Computed values

RPBE on rescaled r2SCAN geometries gives a free-standing 0.39 nm thick (001) film of W2N (I41/amd) (6 atomic layers, both faces W-terminated and cut 0.14 Å above the next N layer, 300 K, current along the less conductive in-plane <100> axis) (remark: not checked against measurements) a ballistic Landauer conductance per width of 2.07 G₀/nm, a ballistic conductance per unit cross-sectional area of 0.406 ×10¹⁵ S/m², a ballistic conductance per unit area normalised by its bulk value of 0.459 and a conductivity relative to bulk at the same constant relaxation time of 0.257.

r2SCAN ΔSCF on r2SCAN+rVV10 geometries predicts that a Cl atom (bonded to Zn of the surface; accepting 2 H bonds from O) of reacted SiMe3Cl (split into C3H10OSi (with OH from the slab, with no bond to the surface) and Cl (on Zn)) on hydroxylated wurtzite ZnO(10-10), with 3.0 terminal OH, 3.0 bridging OH and 3.0 H2O per nm² (coverage 0.75 per nm²) (remark: not checked against measurements; other products may be lower) has a Cl 2p3/2 core-electron binding energy (CEBE) shift referenced to Cl attached to Si in an isolated Si(CH3)3Cl molecule of -1.91 eV, an initial-state part of the Cl 2p3/2 shift (relative to Cl bonded to Si in gaseous SiMe3Cl) of -0.43 eV and a final-state (screening) part of the Cl 2p3/2 shift (relative to Cl bonded to Si in gaseous SiMe3Cl) of -1.48 eV.

LC-ωPBE-D3(BJ)/SMD//B3LYP-D4 predicts that the NH₃-promoted aqueous-phase hydrolysis of the Ti-O linkage in the Ti(OH)₃-OTi(OH)₃ cluster representing TiO₂ (3 additional explicit water molecules, 1 M etchant, hydrolysis) (remark: this method missed its lab check; the change with temperature is unreliable; B3LYP-D4 and ωB97M-V disagree, so the saddle may be misplaced; the metal has fewer neighbors than in many solids, so may react far more easily than its film; the metal may hold too few waters; ωB97M-V's barriers on metals are below measured ones; forms with a further bridge, which can be much lower, were left out) has a common logarithm of the transition-state theory (TST) rate per bond per second in 1 molar etchant at 80 °C of 7.0.

B2GP-PLYP-D3(BJ)//ωB97X-D3(BJ) gives the gas-phase dissociative electron attachment e⁻ + La(OH)(OEt)2 → La(OEt)2 + OH⁻ (remark: not checked against measurements) a thermochemical threshold E_th(0 K) of 3.35 eV.

r2SCAN meta-GGA predicts that substitutional Nb on the Si site at the Si-core 30° Shockley partial in the basal plane of hexagonal silicon carbide (SiC) (No. 186) (4H polytype, Burgers vector 1/3⟨1-100⟩, line along ⟨11-20⟩, glide plane (0001), core structure: glide set, with its core atoms paired along the line, one defect per 12.3 Å of line) (remark: this method missed its lab check in Si) has a defect–dislocation binding energy for q = +1, positive for attraction of 0.78 eV, a defect–dislocation binding energy for q = 0, positive for attraction of 1.14 eV and a defect–dislocation binding energy for q = -1, positive for attraction of 1.12 eV.

r2SCAN meta-GGA predicts that a Zn atom (neighbours O at 1.93, 2.00 and 2.07 Å; H at 1.62 Å; nearest metal Zn at 2.57 Å; 1.62 Å from the defect) at an O vacancy holding one H (charge +1; as H on metal; the missing O was bonded to 4 Zn; nearest metals Zn at 1.9 Å, Zn at 2.0 Å, Zn at 2.1 Å, Zn at 3.1 Å and Zn at 3.1 Å) in a-InZnO (In:Zn = 1:5) (remark: not checked against measurements; a learned potential made the glass; without the cell's charged background, about 0.2 eV higher per unit of positive charge; with the core hole its sign may differ) has a Zn 1s BE shift (initial state only) vs. mean Zn BE of the defect-free film of 0.80 eV and a Zn 1s binding energy shift in the initial-state approximation, relative to the same atom without the defect of 0.68 eV.

r2SCAN meta-GGA gives diffusion of tungsten along a Σ7 (321)[1̄11] symmetrical tilt grain boundary in face-centered cubic rhodium (remark: this method missed its lab check) a relative energy of substitutional W, referenced to the most stable W state there of 0.00 eV and an energy of the W_Rh–v_Rh pair above the most favourable W configuration there of 1.03 eV.

ωB97M-V//ωB97X-D3(BJ) predicts that the gas-phase abstraction Cu(P(CH3)3)Cp + H → Cu(P(CH2)(CH3)2)Cp + H2 has a transmission coefficient κ (Eckart tunneling, highest TS, 100 °C) of 5, a transmission coefficient κ (Eckart tunneling, highest TS, 200 °C) of 2.6, a transmission coefficient κ (Eckart tunneling, highest TS, 300 °C) of 1.9 and a transmission coefficient κ (Eckart tunneling, highest TS, 400 °C) of 1.6.

DFT (PBEsol) gives Nb_3 on clean RuAl(110) (lowest-energy flat-lying configuration) a d_min(Nb-Nb) in the cluster of 2.49 Å, a shortest distance to a surface Ru atom of 2.36 Å, a sum of the Bader charges of the cluster atoms of 0.80 e, a μ_spin(cluster), Hirshfeld of 0.0 μB and an E_adh (vs. isolated cluster at its as-adsorbed geometry, positive if bound) of 13.56 eV.

harmonic transition-state theory on rev-vdW-DF2 gives the reaction MoCp2Cl2* → MoCpCl2* + (Cp)* on Mo(110) precovered with 9.1 NH per nm² (lateral cell area: 1.75 nm²) (remark: this method missed its lab check on clean surfaces' barriers; the layer has a lower arrangement that the search missed; the layer rearranges into a higher form than its reference, and a lower one may exist; any barrier to entering the layer is left out; only an estimate, as no saddle converged; may be too fast, as any rise to the separated fragments isn't counted) a log10 of the reactive sticking probability at 300 °C, assuming no blocking by the layer of 0.0.

r2SCAN molecular dynamics predicts that the recoil ejection of Cl from the surface of Si0.5Ge0.5(100)-(2×1), with one H on each dimer atom, then modified (H replaced by Cl: 0.8 per nm²) (kick along the outward normal to the Cl atom, which has 1 Cl-Si bond to the surface and is outermost, 1.22 nm² cell at 0 K, one trajectory after a recoil of 4.978 eV) has a potential energy change at 10.2 fs of 0.87 eV, a potential energy change at 22.52 fs of 2.00 eV, a potential energy change at 35.72 fs of 2.87 eV, a potential energy change at 53.32 fs of 3.66 eV and a potential energy change at 77.52 fs of 3.88 eV.

r2SCAN meta-GGA predicts that Ga incorporated on the Mo sublattice in hexagonal molybdenum phosphide (MoP) (No. 187) (remark: not checked against measurements) has a Ga impurity formation energy, referenced to bulk Ga and bulk Mo of 3.60 eV.

r2SCAN on HSE06 geometries gives Co incorporated on the Hf sublattice in HZO (HfZrO₄) (No. 7) (polar orthorhombic phase, Hf and Zr in alternate (001) planes, charge -3, spin 1, about C1 symmetry, nucleus: Co with 3 O at 2.02 to 2.09 Å, part of the defect and with the most spin) an atomic spin population (Voronoi partitioning) of 2.020 electrons.

RPBE gives rhombohedral germanium telluride (GeTe) (No. 160) (polar rhombohedral structure, in biaxial tension in (0001), equal strains in the plane, free along its normal) (remark: not checked against measurements; in r2SCAN an instability sets in before the peak) a theoretical biaxial strength at the first true-stress peak of 7.08 GPa and an in-plane equibiaxial strain ΔL/L_0 at the stress peak of 15 %.

r2SCAN meta-GGA gives N incorporated on the O sublattice neighboring N incorporated on the O sublattice in monoclinic hafnium oxide (No. 14) (3-fold Hf-coordinated O site (mean distance 2.08 Å) and 3-fold Hf-coordinated O site (mean distance 2.08 Å), total magnetic moment 2 μB for q = +2 and 1 μB for q = +1) (remark: the spin is unsure; such values missed their lab check) an emission FWHM at 0 K for electron capture in charge state +2 of 0.53 eV.

DFT-LDA predicts that a 2D PbSnSeTe sheet with the SnS prototype structure, Sn and Se on the upper face and Pb and Te on the lower face (paraelectric reference structure, own optimized lattice constants) (remark: not checked against measurements) has a relative energy (polar phase set to zero) of 26.00 meV per 4-atom cell.

rev-vdW-DF2 predicts that the reaction Si3H8* → SiH3SiH2* + SiH3* on Si-terminated Mo3Si(110) precovered with 3.7 PF3 per nm² (1.35 nm² cell) (remark: this method missed its lab check on clean surfaces' barriers; the layer rearranges into a higher form than its reference, and a lower one may exist) has a barrier height from the adsorbed reactant to the transition state of 1.01 eV, an E_a of the reverse step, with the products adsorbed apart as the reference of 1.66 eV, an apparent activation energy relative to the gas-phase reactant of -0.40 eV and a coverage-induced shift of the transition-state energy from its clean-surface value, both relative to the gas phase of 1.30 eV.

transition-state theory on rev-vdW-DF2//r2SCAN+rVV10 gives the ligand transfer F* + AlCl(CH3)2 → Cl* + AlF(CH3)2, which hands Cl to a top Zr atom (originally bonded to 5 F and 3 O; already with 2 Cl in place of as many F) on m-ZrO₂(1̄11) fluorinated to 18.0 F per nm² (A = 1.33 nm² per surface cell) (remark: r2SCAN+rVV10 missed its lab check on barriers; the products lie above the transition state; the starting surface has a lower form; the surface is metastable, as it has a lower form) a log10 of the reaction rate per free site (s⁻¹) from the gas at 1 Torr and 150 °C of 2.9, a log10 of the reaction rate per free site (s⁻¹) from the gas at 1 Torr and 250 °C of 2.2, a log10 of the reaction rate per free site (s⁻¹) from the gas at 1 Torr and 350 °C of 1.7, a common logarithm of the elementary-step rate constant in s⁻¹ at 150 °C, referenced to the adsorbed state of 3.0, a common logarithm of the elementary-step rate constant in s⁻¹ at 250 °C, referenced to the adsorbed state of 4.7 and a common logarithm of the elementary-step rate constant in s⁻¹ at 350 °C, referenced to the adsorbed state of 5.9.

r2SCAN+rVV10 gives non-polar orthorhombic (Pbcn) HfO2 with Ca on 3.12% of the cation sites and W on 3.12% of the cation sites (stress-free, one quasi-random Hf30CaWO64 cell) (remark: not checked against measurements) a pseudocubic short-axis length of 4.904 Å, a length of the middle pseudocubic axis of 5.209 Å and a long-axis lattice parameter of the pseudocubic cell of 5.719 Å.

r2SCAN meta-GGA gives an O atom (bonded to 2 Ga and 1 Zn; 3.11 Å from the defect) at an O vacancy (charge 0; the missing O was bonded to 3 Ga; nearest metals Ga at 1.4 Å, Ga at 2.2 Å, Ga at 2.8 Å, Zn at 3.3 Å and Ga at 3.3 Å) in a-GaZnO (Ga:Zn = 2:1) (remark: such values missed their lab check; a learned potential made the glass) a nuclear quadrupole coupling constant C_Q of ¹⁷O of 4.48 MHz and a quadrupolar asymmetry of 0.80.

PBEsol on HSE06 geometries gives Y incorporated on the Hf sublattice neighboring Y incorporated on the Hf sublattice in zircon-type hafnium silicate (charge 0, spin 1, about C2h symmetry, nucleus: Hf with 8 O at 2.10 to 2.30 Å, 4.14 Å from the atom with the most spin, mean of 2 alike) an atomic spin population (Voronoi partitioning) of -0.001 electrons.

r2SCAN+rVV10 predicts that a free-standing (001) film of 6 cation layers cut from monoclinic (P21/c) Hf0.5Zr0.5O2 (Hf and Zr in alternate planes, 2×1 cell, bare, doped with 1 Ti for Hf per 53 Å² cell, dopants in the outermost cation layer at the face with the lower vacuum level before doping) (remark: this method missed its lab check; includes a lasting rearrangement of the host) has a dopant segregation energy from the center of the film (negative when segregation is favored) of -0.798 eV per Ti.

r2SCAN+rVV10 predicts that a shorted MIM capacitor with a wurtzite Al₀.₆₇Sc₀.₃₃N(0001) dielectric and Mo(110) electrodes (8 cation planes thick, ordered alloy with zigzag chains of the rarer cation, bcc Mo strained to fit the film, single domain, with Ga in place of all the outermost cations at its top interface, polarized toward the top interface, at the interface that the polarization points away from) (remark: not checked against measurements) has a number of contacts per unit area between film N and electrode Mo atoms of 20.5 per nm², a shortest N(film)–Mo(electrode) distance of 2.06 Å, a mean contact distance d(N_film–Mo_electrode) of 2.34 Å, a number of contacts per unit area between film Al and electrode Mo atoms of 13.3 per nm², a shortest Al(film)–Mo(electrode) distance of 2.66 Å and a mean contact distance d(Al_film–Mo_electrode) of 2.92 Å.

LAK on r2SCAN geometries predicts that an O atom (bonded to 1 Ga and 2 Zn; 3.90 Å from the defect) at interstitial H (charge +1; as a hydroxyl; nearest metals Ga at 2.3 Å, Ga at 2.5 Å, Zn at 2.6 Å, Ga at 2.6 Å and Zn at 3.1 Å) in a-GaZnO (Ga:Zn = 5:1) (remark: such values missed their lab check; a learned potential made the glass) has a nuclear quadrupole coupling constant C_Q of ¹⁷O of 4.41 MHz.